DFT results

## face-centered cubic lead
DFT (PBEsol) results
density of states within about 0.2 eV of the Fermi energy: 0.492 states/eV per atom
average Fermi velocity: 14.31 10⁵ m/s
polycrystalline shear modulus in the Voigt-Reuss-Hill approximation: 13.23 GPa
modulus of elasticity (Hill average): 36.33 GPa
elastic stiffness coefficient c11: 57.14 GPa
elastic stiffness coefficient c12: 43.25 GPa
experimental value: shear modulus = 5.4 GPa, Young's modulus = 16 GPa (thin rod), C11 = 46.6 GPa (fcc, 298 K), C12 = 42.3 GPa (single crystal)